DFT results

Calculations on the gas-phase dissociative ionization e⁻ + Zr(OMe)3 → Zr(OMe)2⁺ + OCH3 + 2 e⁻ with ωB97M-V//ωB97X-D3(BJ) (remark: not checked against measurements) yield a thermochemical onset at 0 K of 10.86 eV.
With RPBE ΔSCF on r²SCAN+rVV10 geometries, we obtain for a C atom (bonded to 3 H and C) of intact adsorbed EtSH on Ir(111)-(2×2) with 0.25 ML of O in fcc sites (coverage 0.98 per nm²) (remark: not checked against measurements; the hole is probably overscreened in this small cell) a core-level C 1s binding-energy shift (relative to C bonded to 3 H and C in gaseous EtSH, after adding the adsorbate-free surface's work function) of -0.06 eV.
With HSE06 at r²SCAN's lattice, we obtain for P on Ga's site in wurtzite GaN [P63mc] (charge +2, C3v symmetry) an average P–N bond length over 4 bonds to the defect P of 1.695 Å.
With PBE0-D3(BJ)//ωB97X-D3(BJ), we obtain for the gas-phase reaction e + SI → S⁺ + I + 2e (remark: not checked against measurements) a thermochemical onset at 0 K of 12.74 eV.
Calculations on a single Ru adatom on the Nb(110) surface with transition-state theory on PBEsol with r²SCAN+rVV10's prefactor (remark: the same calculation in r2SCAN+rVV10 missed its lab check on barriers) yield a jump rate per path along the easiest diffusion direction at 25 °C of 2800 s⁻¹, a jump rate per path along the easiest diffusion direction at 100 °C of 150000 s⁻¹, a jump rate per path along the easiest diffusion direction at 250 °C of 1.5e+07 s⁻¹ and a jump rate per path along the easiest diffusion direction at 400 °C of 1.9e+08 s⁻¹.
With rev-vdW-DF2, we obtain for C in-diffusion at Si-terminated Mo3Si(110) (1.5 C atoms/nm², from its most stable site on the surface to that up to 2.15 Å deep) (remark: not checked against measurements) an overall barrier height excluding zero-point energy of 0.64 eV, a change in the energy barrier on including zero-point energy of -0.01 eV and a pre-exponential factor at 300 °C of 5.7e+12 s⁻¹.
Calculations on Ti3B4 [Immm] with r²SCAN + Boltzmann transport (remark: this method missed its lab check) yield an electron mean free path in the a direction at 295 K, as the ρλ product over the electron-phonon resistivity of 10.4 nm, an electron mean free path λ along b at 295 K, from the ρλ product and the phonon-limited resistivity of 11.7 nm, a phonon-limited electron mean free path at 295 K along the c axis, calculated as ρλ divided by the phonon-limited resistivity of 11.4 nm, an a-axis electron mean free path at 295 K (current-weighted average) of 11.9 nm, an electron mean free path along [010], weighted by contribution to the current, at 295 K of 12.8 nm and a current-weighted average electronic mean free path in the c direction at 295 K of 12.2 nm.
Calculations on monoclinic (P21/c) Hf0.5Zr0.5O2 with Gd on 6.25% of the cation sites and compensating vacancies on 1.56% of the O sites (clamped to the polar phase's (001) plane at -2% biaxial strain, in its own lowest orientation, one quasi-random Hf15Zr15Gd2O63 cell) with r²SCAN (remark: not checked against measurements) yield an energy difference from the polar Pca2_1 film, E − E_film(Pca2_1) of -25.4 meV per formula unit.